Calculated properties

formula & symmetry & system & functional & remark & result \\
\hline
Ag2HN & R3m & - & r2SCAN+rVV10 & - & density of states N(E) averaged over approximately E_F ± 0.2 eV 0.157 states/eV per atom; mean carrier speed at the Fermi energy 2.219 10⁵ m/s \\
Mo2Te3S & - & sheet & DFT (PBEsol) & doubtful & CBM depth below vacuum 3.63 eV \\
NbN & P63mc & - & DFT (r2SCAN) & doubtful & E − E_rocksalt 187.4 meV atom⁻¹ \\
CsKH4SO5 & Cm, #8 & - & PBEsol+D3(BJ) & doubtful: it includes the strain energy of another functional's geometry & formation energy from the elements -1.54 eV/atom \\